Simulation summary

SevenNet-l3i5+D3(BJ) (machine-learned potential) gives Ti₄Al₂O₁₁ (space group P-1, No. 2) a cell volume per atom of 13.4 Å3/atom.
MS-PBEl predicts that LiVOsGe (space group F-43m) has a computed E_g (direct) of 1.075 eV.
HSE gives CoCd₂MgO₄ (space group R3m, No. 160) (remark: not the ground state; doubtful) a computed band gap of 1.17 eV.
HISS gives NbLaBa₂O₆ (space group C2/m, No. 12) a computed band gap of 5.32 eV.
r2SCAN+SOC predicts that HfWSi₂ (space group P2₁/m, No. 11) has an enthalpy of formation of -0.37 eV/atom.
GGA-PBEsol gives Sn₃Cd₃S₂Se₄ (space group P-3m1, No. 164) a bulk modulus of 66 GPa.
PET-MAD-S 1.6 (machine-learned potential) gives AgSb₂ (space group P-3m1, No. 164) an enthalpy of formation of 0.11 eV/atom.
DFT-LDA predicts that AgGaSe2 (space group Amm2) has an electronic density of states near the Fermi level (within about 0.4 eV) of 0.232 states/eV per atom.
GGA-PBEsol predicts that ScGe₂SbS₅ (space group Cm, No. 8) has a computed band gap of 0.79 eV.
HSE gives In₂Ge₂S₇ (space group C2/m, No. 12) (remark: doubtful: it relaxed to a cell whose proportions differ from the given one's by over 8%) a computed band gap of 1.13 eV.
rMS-RPBEl predicts that RhSrP (space group P-6m2, No. 187) has an electronic density of states near the Fermi level (within about 0.2 eV) of 0.849 states/eV per atom.
HISS gives PtB (space group Cmcm, No. 63) (remark: without LO-TO splitting) a top zone-centre optical mode of 727 cm^-1.
PET-OMAD-S (machine-learned potential) predicts that GaIr₃ (space group I4/mcm, No. 140) has an enthalpy of formation of -0.14 eV/atom.
HSE gives CuEuGe₃ (space group I4mm, No. 107) an enthalpy of formation of -0.34 eV/atom.
r²SCAN predicts that Mg₃BN₃ (space group P6₃/m, No. 176) (external pressure of 3 GPa) has a minimum optical phonon frequency ω_min at the Γ point (imaginary modes negative) of 248.6 cm^-1, a mean phonon thermal conductivity κ_ph at a temperature of 300 K of 17.83 W m-1 K-1, a κ_L (⊥ c, 300 K) of 17.65 W m-1 K-1, a lattice thermal conductivity κ_L along c at room temperature of 18.18 W m-1 K-1 and an orientation-averaged phonon thermal conductivity at room temperature for isotopically pure material of 18.46 W m-1 K-1.
r²SCAN predicts that Mo₃As (space group Pm-3n, No. 223) (remark: doubtful) has an electronic density of states near the Fermi level (within about 0.2 eV) of 0.626 states/eV per atom.